formula & space group & system & theory & remark & result \\
\hline
amorphous In-Zn oxide (In:Zn = 2:1) & - & O atom (bonded to 3 In and 1 Zn; 1.74 Å from the defect) at interstitial H (charge -1; as a hydroxyl; nearest metals In at 2.4 Å, In at 2.5 Å, In at 2.6 Å, Zn at 2.6 Å and In at 2.9 Å) & HSE06 on r²SCAN geometries & such values missed their lab check; a learned potential made the glass; the structure isn't a minimum in HSE06; it may ionize in a larger cell; metals trap two of the electrons, and in HSE06 such forms are almost never as stable as charge +1; includes a lasting rearrangement of the glass & ¹⁷O quadrupole coupling constant (C_Q) -2.40 MHz \\
bare wurtzite ZnO(10-10) & - & ordered monolayer of the sulfonic acid C10H5F17O3S (R-SO3H → RSO3* + H*, R = 1H,1H,2H,2H-perfluorodecyl, H* on a surface anion), 2.98 molecules per nm², 1 per cell & rev-vdW-DF2 & not checked against measurements & average reaction energy per adsorbate (uncoated surface and gas as reference, negative = favourable) -3.42 eV; area-normalized reaction energy with respect to the uncoated substrate and the vapor (negative values favorable) -10.2 eV/nm² \\
a Si dangling bond (backed by three O) with Al in place of the Si near the interface of SiO2 on Si(110) & - & 4.3 Å into the amorphous SiO2 from interface 2 & HSE06 & one site in one model; a hybrid's energy for a metal is a doubtful reference; not checked against measurements & passivation reaction energy (negative if exothermic) exchanging atoms with fcc Al and Si (Fermi level at mid-gap of Si) -1.44 eV \\
amorphous form of Ga₂O₃ & - & O atom (bonded to 3 Ga at 1.82 to 1.95 Å), quenched structure 5, no defects & LAK on r²SCAN geometries & such values missed their lab check; a learned potential made the glass & ¹⁷O quadrupole coupling constant (C_Q) 6.15 MHz \\
2H-MoTe2 & P63/mmc & Sn on Mo's site & HSE06 & a charge may not be stable & minimum stable charge state -2 e \\
gaseous InMe2(Me-amd) & - & name: (N,N'-dimethylacetamidinato)dimethylindium & binary-encounter-Bethe (BEB) theory on G0W0 levels//ωB97X-D3(BJ) & not checked against measurements & 8 eV total electron ionisation (EI) cross-section 0.0296 Å²; 10 eV total electron ionisation (EI) cross-section 0.661 Å²; 12 eV total electron ionisation (EI) cross-section 1.80 Å²; 15 eV total electron ionisation (EI) cross-section 4.52 Å²; 20 eV total electron ionisation (EI) cross-section 10.4 Å²; 30 eV total electron ionisation (EI) cross-section 18.9 Å² \\
amorphous InGaZnO4 of low density (5.53 g/cm³) & - & O atom (bonded to 1 In, 1 Ga and 2 Zn; 3.72 Å from the defect) at an O vacancy holding one H (charge -1; as H on metal; the missing O was bonded to 1 Ga and 2 Zn; nearest metals Zn at 1.2 Å, Zn at 1.8 Å, Ga at 1.9 Å, Zn at 3.3 Å and Ga at 3.8 Å) & LAK on r²SCAN geometries & such values missed their lab check; a learned potential made the glass; it may ionize in a larger cell; metals trap two of the electrons, and in HSE06 such forms are almost never as stable as charge +1 & ¹⁷O quadrupole coupling constant (C_Q) -2.83 MHz \\
pristine W(110) & - & band of the skeletal bend at CH bonded to two C and two W (mixed with the W-C stretch of CH bonded to two C and W; one mode per cell) at the reacting site after the step RuCp2 → Ru(C5H5)* + C5H5*, cell area 1.1 nm² & rev-vdW-DF2 & such values missed their lab check in r2SCAN+rVV10; the product may have lower forms & harmonic vibrational wavenumber ν̃ 597 1/cm \\
rearranged form of hydroxylated hexagonal La2O3(0001), with OH & - & recoil ejection of OH from the surface, OH recoiling as a unit along the outward normal, bound to the surface by 2 O–La bonds, its O initially 0.76 Å below the uppermost atom, 1.20 nm² supercell at 0 K & PBEsol on r²SCAN geometries & not checked against measurements & neutral OH removal energy at frozen geometry 5.80 eV \\
zinc-blende gallium(III) arsenide & F4̄3m, no. 216 & substitutional beryllium on the gallium site complexed with substitutional silicon on the gallium site, charge 0, Cs symmetry, local vibrational mode: the 6th highest of 6 & r²SCAN & - & ω_harm 364 1/cm; ω_harm (defect ²⁸Si → ³⁰Si) 354 1/cm \\
amorphous Na2Si2O5 & - & one H2O molecule, at one cell's bottleneck, in a ring of 1 Na, 5 Si and 6 O atoms, centred 2.21 Å from the nearest atom of the undisturbed glass, closest contact H to O 1.58 Å & PBE0-D3(BJ) on r²SCAN+rVV10 geometries & not checked against measurements; a learned potential made the glass; for the intact gas, which may also react with the glass; a lower path may be missing & overall permeation barrier along the optimal minimum-energy path (MEP) through the glass, referenced to the isolated gas species 0.12 eV; activation energy for diffusion, from the most stable site to the top of the easiest path through the glass 1.38 eV \\
baddeleyite (zirconium oxide) & - & substitutional fluorine on the oxygen site complexed with substitutional silicon on the zirconium site, charge 0, spin 1/2, on the O site with 4 Zr at a mean 2.21 Å, about C1 symmetry, nucleus: Si with 3 O at 1.66 to 1.68 Å, part of the defect and with the most spin & DD-PBE0 on HSE06 geometries & this charge is never the stable one; the isotropic part lacks core polarization & isotropic hyperfine constant a(²⁹Si) -1570 MHz; axial spin-dipolar term b of the ²⁹Si A-tensor (A∥ = a_iso + 2b) -60.7 MHz \\
an extra Ge atom in amorphous Ta2O5 & - & charge +2, Fermi level at mid-gap, mean over cells' lowest sites & DD-PBE0 on r²SCAN geometries & not checked against measurements; a learned potential made the glass & formation energy with μ_Ge set to the energy of an isolated Ge atom -4.76 eV \\
Y- and Mo-codoped o-HfO₂ (Pca2₁), Y at 6.25% and Mo at 3.12% of the cation sublattice & - & fully relaxed, one Hf₂₉Y₂MoO₆₄ special quasirandom structure (SQS), single-domain, x_1 along the long axis and x_3 along P, with P referenced to fluorite & HSE06 & not checked against measurements & stiffness tensor element c11 321 GPa; stiffness tensor element c22 393 GPa; stiffness tensor element c33 394 GPa; stiffness tensor element c23 122 GPa; stiffness tensor element c13 89 GPa; stiffness tensor element c12 117 GPa \\
α-quartz silicon dioxide & P3₂21, no. 154 & potassium interstitial, charge 0, spin 1/2, about C1 symmetry, nucleus: K with 7 O at 2.40 to 2.76 Å, part of the defect, 2.93 Å from the atom with the most spin & r²SCAN on HSE06 geometries & this charge is never the stable one & quadrupole coupling constant C_Q of ³⁹K -5.25 MHz; spin density integrated over the atom's Voronoi cell 0.003 electrons \\
gas-phase dissociation IrCp(CO) → Ir(CO) + Cp & - & - & CCSD(T)//ωB97X-D3(BJ) & not checked against measurements; a ground state's spin is unsure & bond cleavage energy at 0 K 3.19 eV \\
aqueous cleavage of the Si-O bond of SiF-O at a corner of the cage Si4O6, whose other corners bear H (a cluster model of SiO2) by water (helped by H3PO4) & - & extra explicit waters: 3, etchant: 1 M, mechanism: associative, path: alternative to the lowest found & PBE0-D3(BJ)/SMD//B3LYP-D4 & this method missed its lab check & Gibbs free energy barrier at 25 °C (largest rise from the reactants or any preceding minimum) 40.0 kJ/mol \\
dissociation of adsorbed SiIN(CH₃)₂ to adsorbed N(CH₃)₂ and SiI on Si-terminated HfSi(210) (lattice constants b < c < a) & - & - & rev-vdW-DF2 & this method missed its lab check & activation energy (E_a) relative to the adsorbed reactant state 0.85 eV \\
Si(100)-(2×1), with one H on each dimer atom, then modified (H replaced by Br: 6.8 per nm²) & - & recoil ejection of SiBr from the surface, kick along the outward normal to the group SiBr as a whole, which has 3 Si-Si bonds to the surface and whose Si lies 2.10 Å below the highest atom, 1.18 nm² cell at 0 K & PBEsol on r²SCAN geometries & the same calculation in r2SCAN missed its lab check on differences between elements' cohesive energies & neutral SiBr removal energy at frozen geometry 6.11 eV \\
non-crystalline In–Ga–Zn oxide with [In]:[Ga]:[Zn] = 1:3:6 & - & O atom (bonded to 2 In and 2 Zn; 3.47 Å from the defect) at interstitial H (charge -1; as a hydroxyl; nearest metals Zn at 2.5 Å, Ga at 2.5 Å, Zn at 2.5 Å, Ga at 2.7 Å and Zn at 3.0 Å) & r²SCAN & not checked against measurements; a learned potential made the glass; metals trap two of the electrons, and in HSE06 such forms are almost never as stable as charge +1; includes a lasting rearrangement of the glass; without the cell's charged background, about 0.2 eV higher per unit of positive charge; with the core hole its sign may differ & initial-state O 1s core-level shift (CLS) from the mean O binding energy in the defect-free film -0.20 eV; initial-state O 1s core-level shift (CLS) from the same atom's binding energy in the pristine structure 0.14 eV \\
TiSi & Pnma & P on Si's site near Si on Ti's site & r²SCAN & - & displacement of the P atom from the nearest ideal Si lattice site 0.03 Å \\
Mo(110) surface with a 1/2 ML (2×1) oxygen overlayer in threefold sites & - & C atom (in C11H19O2; bonded to 3 H and C; one of 6 alike) of reacted 2,2,6,6-tetramethyl-3,5-heptanedione (enol) (split into C11H19O2 (on Mo) and H (on O)), at a coverage of 0.55/nm² & RPBE ΔSCF on r²SCAN+rVV10 geometries & not checked against measurements; other products may be lower & core-level C 1s binding-energy shift (relative to C bonded to 3 H and C in gaseous Hthd, a mean over 6 such atoms, after adding the adsorbate-free surface's work function) -0.51 eV \\
α-aluminium oxide & - & substitutional silicon on the aluminum site complexed with the oxygen self-interstitial, C1 geometry, q = +1 & PBEsol at r²SCAN's lattice & - & average distance between the defect Si atom and 2 neighboring O atoms 1.688 Å; O–O bond length at the defect 1.416 Å \\
Co at a Ni site of the [11̄0] Σ9 (221) symmetric tilt grain boundary in NiAl with the CsCl structure & - & 0.74 nm² per solute atom & GGA-PBEsol & not checked against measurements; the cut leaves faces that lie above the crystal's plain ones & Rice-Wang strengthening energy per solute atom (positive = strengthening, negative = embrittling), solute left at its as-cleaved site 0.44 eV \\
a-SiOCN containing 11 at.% H (Si₄₀O₄₀N₁₈C₁₀H₁₄ cell) & - & reaction Si-N + H2S → Si-SH + H-N of one molecule with one Si-N bond, at one 1.74 Å bond picked as typical, with the attacked Si bonded to 3 O and 1 N, and the leaving N to 1 H and 2 Si at angles of 107° and 139° to the bond, before the molecule comes & r²SCAN+rVV10 & the glass is a bond-switching model & partial charge of the attacked silicon from Bader analysis 3.22 e; Bader charge on the leaving N atom -1.96 e \\
cubic Zn₃MgSe₄ & P4̄3m, no. 215 & substitutional gallium on the zinc site, ordered phase of the alloy & r²SCAN & this charge state isn't settled & Ga–Se nearest-neighbour bond length for charge 0 2.61 Å; off-center displacement of Ga (charge state 0) 0.02 Å \\
hafnium zirconate & Pc, no. 7 & substitutional gallium on the hafnium site complexed with substitutional tungsten on the hafnium site, polar orthorhombic phase, Hf and Zr in alternate (001) planes, charge -1, spin 1, about C1 symmetry, nucleus: Ga with 5 O at 1.94 to 2.09 Å, part of the defect, 3.65 Å from the atom with the most spin & PBEsol on HSE06 geometries & - & ⁶⁹Ga quadrupole coupling constant 8.64 MHz; spin density integrated over the atom's Voronoi cell 0.011 electrons \\
cubic boron monoarsenide & F4̄3m, no. 216 & interstitial beryllium at the 90° Shockley partial with an arsenic core, Burgers vector 1/6⟨112⟩, line along ⟨110⟩, glide plane (111), core structure: glide set, with the double-period reconstruction, one defect per 13.5 Å of line & dielectric-dependent r²SCAN hybrid on r²SCAN geometries & the same calculation in r2SCAN missed its lab check in Si; the core shifts or is rebuilt, so it depends on the defects' spacing; includes the potential of a charged line, which depends on the cell & binding energy to the dislocation, positive if they attract, Fermi level 46% of the way up the gap, charge -2 at the core and +2 in the bulk 4.09 eV \\
bixbyite indium sesquioxide & - & substitutional gallium on the indium site complexed with a vacant indium site, at In sites with 6 O neighbors (average 2.19 Å) and 6 O neighbors (average 2.19 Å), spin moment 1 μB in the 0 charge state and 0 μB in the -1 charge state & HSE06 & a lower electronic state was found; the host also self-traps holes; from an extrapolated curve; such barriers missed their lab check, and real ones can be far lower & height of the crossing point above the initial-state minimum in the configuration coordinate diagram, hole capture at q = -1 0.15 eV \\
interstitial molecular H₂ in amorphous indium zinc oxide (In:Zn = 1:3) & - & averaged over void-adjacent sites & HSE06 (relaxed in HSE06) + transition-state theory with r²SCAN prefactors & a learned potential made the glass; not checked against measurements & log10 rate of the lowest-barrier H₂ diffusion hop, in s⁻¹, charge state 0, T = 100 °C 0.5 \\
V_O near the a-Al₂O₃/bixbyite-In₂O₃(001) interface & - & 4.1 Å into the amorphous Al2O3 from interface 2, at a site bonded to 3 Al, Fermi level at the VBM of bixbyite In2O3, against O2 molecules & HISS & one site in one model; a nearby site is lower; a lower state of another sort isn't counted; not converged with the cell's size; a lower structure may be missing; not checked against measurements & defect formation energy E_f for q = +2 -3.00 eV \\
the gas-phase abstraction Co(tmeda)Cl2 + OH → Co(CH3N(CH3)CH2CHN(CH3)CH3)Cl2 + H2O & - & tmeda: tetramethylethylenediamine & ωB97X-D3(BJ) & - & r(O–H) for the bond formed in the second product 0.96 Å; O–H Mayer bond order in the second product (new bond) 1.00; Hirshfeld charge on O in the second product -0.33 e \\